Calculated properties

r²SCAN+rVV10 predicts that Sn4Se3S2(20-1) [C2/m] (top layer Se, then Sn) has an isotropic part of the surface stress tensor (positive for tension) of 0.7 N/m.